fluorinated α-Al2O3(0001), with 15.3 bridging F per nm², etch step *AlF3 + *O + HF(g) + H2O(g) → *AlF3-F + *O-H + H2O(g) (HF splitting its H-F bond over AlF3 and O, with H2O as the proton's relay), lateral cell size: 1.37 nm² | r2SCAN+rVV10 (remark: not checked against measurements; a surface atom is also pulled from its site) | net energy change from isolated reactants to isolated products: 0.32 eV | energy change on forming the adsorbed products from the separated reactants: -0.65 eV | desorption energy of the gas-phase product: 0.97 eV
InGaZnO$_{4}$ in a low-density amorphous state at 5.53 g/cm³, O atom (bonded to 1 Ga and 2 Zn at 1.80 to 1.94 Å), quenched structure 6, no defects | LAK on r2SCAN geometries (remark: such values missed their lab check; a learned potential made the glass) | C_Q(¹⁷O): 4.97 MHz
4H-SiC (P63mc) with Ge on 1.56% of the C sites (7.6×10²⁰ cm⁻³), periodic array of neutral dopants, site beside 4 Si (quasi-cubic), at the undoped r2SCAN lattice, site symmetry 3m, no spin-orbit coupling | HSE06 on r2SCAN geometries (remark: not checked against measurements; another form is close in energy, and other methods may prefer it) | shift with doping of the lowest-lying state of the split conduction band minimum (CBM): -0.024 eV | fraction of conduction-band-edge spectral weight in the lowest of the split levels: 79 % | doping-induced shift of the second-lowest level of the split conduction band edge: 0.074 eV | unfolded spectral weight of the second-lowest component of the split conduction band minimum: 11 % | change in energy on doping of the third-lowest component of the split conduction band edge: 0.186 eV | spectral weight of the third-lowest level into which the conduction band edge splits: 8 %
amorphous In-Ga-Zn oxide (In:Ga:Zn = 5:1:6), O atom (bonded to 4 In at 2.06 to 2.29 Å), defect-free, quenched sample 1 | HSE06 on r2SCAN geometries (remark: such values missed their lab check; a learned potential made the glass) | C_Q(¹⁷O): 2.91 MHz
CCF$_{2}$(a) → CCF(a) + F(a) on the Ir(111) facet | RPBE//rev-vdW-DF2 (remark: not checked against measurements) | energy change of the surface reaction, each species adsorbed on its own: 0.74 eV
AlN(0001) surface terminated by NH$_{2}$ on three quarters of the top Al and by NH$_{3}$ on the remaining quarter, reaction N-H* + Mo(NMe2)4 → N-Mo(NMe2)3* + HNMe2 (Mo(NMe2)4 = tetrakis(dimethylamido)molybdenum), 1.00 nm² periodic slab model | r2SCAN+rVV10 (remark: this method missed its lab check on barriers; a lower path may exist; crowded by its periodic images; its electronic state is in doubt; the polar slab has an unscreened field) | barrier height measured from the adsorbed state: 1.49 eV | transition-state energy relative to the separated reactants: 0.82 eV
magnesia, Mg vacancy (V$_{Mg}$), lowest-energy structure taken separately for each charge | HSEsol (remark: the supercell may bias an open shell's anisotropy; not checked against measurements) | (dE_f/dε_∥)_min over orientations, (001) biaxial strain, tension positive, q = -1, E$_{F}$ = E$_{VBM}$: -56 meV/% | largest (most positive) strain derivative of the formation energy among defect orientations, (001) biaxial tension, charge state -1, Fermi level at the valence band maximum: -27 meV/% | strain sensitivity of the defect formation energy under [110] uniaxial tensile stress, signed minimum over orientations (q = -1, Fermi level at VBM): -26 meV/% | max. dE_f/dε over orientations (uniaxial stress ∥ [110], tensile ε > 0, q = -1, E$_{F}$ = E$_{VBM}$): -13 meV/%
oxidative attack of HO$_{2}$⁻ on the Ge–H bond of the germanium model cluster GeH(GeH$_{3}$)F-H in water, reactants plus 3 explicit H2O, etchant conc. 1 M, multistep oxidative route | ωB97M-V/SMD//B3LYP-D4 (remark: this method missed its lab check) | electronic energy of the pre-reaction complex with respect to the separated reactants: -25.0 kJ mol⁻¹ | E$_{el}$(TS1) − E$_{el}$(separated reactants) for Ge–O bond formation with 2 H transfers: -18.7 kJ mol⁻¹ | E$_{el}$(adduct intermediate) − E$_{el}$(separated reactants): -75.6 kJ mol⁻¹ | E$_{el}$(product complex) − E$_{el}$(separated reactants): -455.2 kJ mol⁻¹